Compound	Space group	Method	Remark	Elastic constant C33 [GPa]	Elastic constant C44 [GPa]	Elastic constant C66 [GPa]
cubanite (Fe₂CuS₃)	Pnma	r²SCAN+D3	D3 may have made this false	112	25.6	18.8
tetragonal Be₄B	P4/nmm	vdW-DF3-opt2	-	307	175	107
B1 SrSe	-	PBE+D3	-	108	21.0	21.0
cubic NH₄Cl	P-43m	r²SCAN0	-	47.7	12.9	12.9